{"formula": "PF3", "sg": "Ama2", "xc": "PBEsol+D3", "conduction-band effective mass [m0]": 1.72}
{"formula": "monoclinic C4H7N3S2", "sg": "P21/c, #14", "xc": "HSE06+D3", "density [g/cm³]": 1.543, "mean NN distance [Å]": 1.222, "a [Å]": 5.846, "b-axis length [Å]": 8.571, "length of lattice vector c [Å]": 13.86, "conventional-cell β [degrees]": 90.82}
{"formula": "trigonal SnPtS3Te", "sg": "P3m1, #156", "xc": "DFT-LDA", "mean density of states in a window of roughly ±0.2 eV centred on EF [states/eV per atom]": 0.358}
{"formula": "monoclinic C6H8O5", "sg": "P2/c, #13", "case": "P = 1 GPa", "xc": "r²SCAN+D3(BJ)", "calculated band gap Eg [eV]": 3.0}
{"formula": "orthorhombic EuCa2Sn4", "sg": "Immm, #71", "xc": "BEEF-vdW", "calculated band gap Eg [eV]": 0.0}
{"formula": "hexagonal WCu5", "sg": "P-62m, #189", "xc": "DFT-LDA", "mean density of states in a window of roughly ±0.2 eV centred on EF [states/eV per atom]": 0.399}
{"formula": "monoclinic Ba2PbWO6", "sg": "C2/m, #12", "xc": "GGA-PBEsol", "calculated direct band gap [eV]": 1.887}
{"formula": "PbSiGe6", "sg": "I-4", "xc": "WC", "calculated band gap Eg [eV]": 0.0}
{"formula": "orthorhombic YSc3AlN5", "sg": "Imm2, #44", "xc": "GGA-PBEsol", "enthalpy of formation [eV/atom]": -1.8}
{"formula": "LuTiTaO6", "sg": "P-31c", "xc": "PBEsol+U", "calculated band gap Eg [eV]": 3.6}
{"formula": "AgSbS", "sg": "Pnma", "xc": "HSEsol", "calculated direct band gap [eV]": 0.790}
{"formula": "trigonal In3NAs2", "sg": "P3m1, #156", "case": "P = 4 GPa", "xc": "GGA-PBEsol", "volume [Å3/atom]": 22}
{"formula": "Sr2YBiO2Te3", "sg": "Cm", "xc": "GGA-PBEsol", "enthalpy of formation [eV/atom]": -1.8}
{"formula": "monoclinic LaCN2Cl", "sg": "P21/m, #11", "case": "(001) in-plane biaxial strain of -3.6%, no out-of-plane cell relaxation", "xc": "GGA-PBEsol", "remark": "doubtful", "mh* (harmonic average over directions) [m0]": 0.873}
{"formula": "orthorhombic Li7Cu", "sg": "Cmmm, #65", "xc": "HSE", "remark": "doubtful: it relaxed to a cell whose proportions differ from the given one's by over 8%", "volume [Å3/atom]": 18}
{"formula": "rhombohedral HfSe2 (hafnium diselenide)", "sg": "R-3m, #166", "xc": "HSE06+D3", "c33 [GPa]": 21.26, "c44 [GPa]": 1.87, "Hill-averaged Poisson ratio": 0.266}
{"formula": "orthorhombic Zn7Cu", "sg": "Fmmm, #69", "xc": "HSE", "volume [Å3/atom]": 15}
{"formula": "rhombohedral Sr2BiSbO6", "sg": "R-3, #148", "xc": "HLE17", "lowest photon energy hν with α ≥ 10 μm⁻¹ [eV]": 3.266, "589 nm reflectivity [%]": 14.14, "index of refraction at 589 nm": 2.205, "optical constant k at λ = 589 nm": 0.000, "index of refraction at 193 nm": 2.018, "optical constant k at λ = 193 nm": 0.898}
{"formula": "Zr2HgAl", "sg": "P4/mmm", "xc": "SOGGA", "mean density of states in a window of roughly ±0.2 eV centred on EF [states/eV per atom]": 0.723, "avg. Fermi velocity vF [10⁵ m/s]": 3.998, "modulus of rigidity (Hill average) [GPa]": 50.14, "Hill Young's modulus EH [GPa]": 131.5, "c11 [GPa]": 153.5, "c12 [GPa]": 93.56}
{"formula": "tetragonal Al4BAs5", "sg": "I-4m2, #119", "xc": "mTASK", "mh* (harmonic average over directions) [m0]": 0.306}
{"formula": "orthorhombic La2Ag3Al", "sg": "Fmmm, #69", "xc": "GGA-PBEsol", "enthalpy of formation [eV/atom]": -0.3}
{"formula": "tetragonal Pu3Sn", "sg": "P4mm, #99", "xc": "HSE12s", "net magnetic moment μ [Bohr magnetons per atom]": 0.0}
{"formula": "trigonal TaNbInSi", "sg": "P-3m1, #164", "xc": "MACE-MPA-0 (machine-learned potential)", "volume [Å3/atom]": 19}
{"formula": "rhombohedral Ge5Se6", "sg": "R-3m, #166", "xc": "r²SCAN+rVV10", "volume [Å3/atom]": 22}
{"formula": "rhombohedral Ga3In4As4Sb3", "sg": "R3m, #160", "case": "P = 8 GPa", "xc": "HSE", "calculated direct band gap [eV]": 1.053}
{"formula": "monoclinic ordered Ga1.5Al0.5NP", "sg": "Pm, #6", "xc": "PET-OMat-S (machine-learned potential)", "volume [Å3/atom]": 16}
{"formula": "Ga2BN3", "sg": "Imm2", "case": "at 7.5 GPa", "xc": "MACE-MPA-0 (machine-learned potential)", "volume [Å3/atom]": 9}
{"formula": "cubic Ca8Co", "sg": "Fm-3m, #225", "case": "+0.75% uniaxial deformation along [110]", "xc": "vdW-DF-C09", "remark": "doubtful", "mean density of states in a window of roughly ±0.2 eV centred on EF [states/eV per atom]": 0.683}
{"formula": "rhombohedral Ag7Cu", "sg": "R-3m, #166", "case": "(0001)-plane biaxial strain: -3%", "xc": "N12", "calculated band gap Eg [eV]": 0.0}
{"formula": "cubic Rb2PdH6", "sg": "Fm-3m, #225", "case": "(001)-plane biaxial strain: -0.5%", "xc": "GGA-PBEsol", "remark": "doubtful", "mh* (harmonic average over directions) [m0]": 3.296}
{"formula": "trigonal TiCo2RuSi5", "sg": "P3m1, #156", "xc": "PET-OMat-S (machine-learned potential)", "remark": "doubtful: it relaxed to a cell whose proportions differ from the given one's by over 8%", "c44 [GPa]": 68.61, "Hill-averaged Poisson ratio": 0.375, "longitudinal wave velocity of the polycrystalline aggregate [km s⁻¹]": 6.289, "vt (polycrystal) [km s⁻¹]": 2.810, "Debye temperature derived from elastic moduli [K]": 390.0}
{"formula": "orthorhombic Mg5Ag6Cd", "sg": "Immm, #71", "xc": "r²SCAN", "volume [Å3/atom]": 18}